- Hg2I2Sn (Cmmm): r2SCAN+rVV10 mean interband ε2 from 800 to 2500 nm 8.8
- Ge3La3Ni2 (Cmcm): DFT (r2SCAN) mean interband ε2 from 800 to 2500 nm 28
- La2Ir4GaP3 (P-4m2): DFT (r2SCAN) mean interband ε2 from 800 to 2500 nm 23
- Zr3Rh2PdIn2Al (Amm2): DFT (r2SCAN) mean interband ε2 from 800 to 2500 nm 28
- In2MgPd8 (C2/m): DFT (r2SCAN) mean interband ε2 from 800 to 2500 nm 37
- CuGa2Lu (Cmcm): DFT (r2SCAN) mean interband ε2 from 800 to 2500 nm 25
- CSe3Ti3 (P21/m): DFT (r2SCAN) mean interband ε2 from 800 to 2500 nm 15
- AlCFeY2 (P4/mmm): DFT (r2SCAN) mean interband ε2 from 800 to 2500 nm 19
- AlAu6Mn (I4/mmm): DFT (r2SCAN) mean interband ε2 from 800 to 2500 nm 32
- CoPd2Ag (R-3m): DFT (r2SCAN) mean interband ε2 from 800 to 2500 nm 31
- HfVMn4 (R3m): DFT (r2SCAN) mean interband ε2 from 800 to 2500 nm 30
- CPTi2 (P63/mmc): DFT (r2SCAN) mean interband ε2 from 800 to 2500 nm 16
- In3IrSc3Si2 (P-62m): DFT (r2SCAN) mean interband ε2 from 800 to 2500 nm 14
- As2CaCu4 (P42/mnm): DFT (r2SCAN) mean interband ε2 from 800 to 2500 nm 14
- FeIr6Mn (P4/mmm): DFT (r2SCAN) mean interband ε2 from 800 to 2500 nm 84
- Pd4PtZr2 (C2/m): DFT (r2SCAN) mean interband ε2 from 800 to 2500 nm 29
- Ir6Mg5Nb (Immm): DFT (r2SCAN) mean interband ε2 from 800 to 2500 nm 32
- AuCTi2 (Cmcm): DFT (r2SCAN) mean interband ε2 from 800 to 2500 nm 35
- AlMo3Nb3Sn (R3): DFT (r2SCAN) mean interband ε2 from 800 to 2500 nm 59
- CoIn5Tm (P4/mmm): DFT (r2SCAN) mean interband ε2 from 800 to 2500 nm 31
- BaCsHg4 (P6/mmm): DFT (r2SCAN) mean interband ε2 from 800 to 2500 nm 15
- Al4IrRh3 (Pmmm): DFT (r2SCAN) mean interband ε2 from 800 to 2500 nm 21
- CaHgSn (P63mc): DFT (r2SCAN) mean interband ε2 from 800 to 2500 nm 16
- Ga3Rh2Sr (P6/mmm): DFT (r2SCAN) mean interband ε2 from 800 to 2500 nm 28
- Y2SnTe (R-3m): r2SCAN+rVV10 mean interband ε2 from 800 to 2500 nm 14
- La2Ni2Ru (C2/c): DFT (r2SCAN) mean interband ε2 from 800 to 2500 nm 36
- Cu5In (Cmmm): DFT (r2SCAN) mean interband ε2 from 800 to 2500 nm 9.1
- GeNi2Rh2Si (P4mm): DFT (r2SCAN) mean interband ε2 from 800 to 2500 nm 30
- LaRh2ZnSi (P4/nmm): DFT (r2SCAN) mean interband ε2 from 800 to 2500 nm 33
- Ir3MgW2 (P4/mmm): DFT (r2SCAN) mean interband ε2 from 800 to 2500 nm 24
- HfNi2Pd (P4/mmm): DFT (r2SCAN) mean interband ε2 from 800 to 2500 nm 13
- Ga6YZr (P4/mmm): DFT (r2SCAN) mean interband ε2 from 800 to 2500 nm 38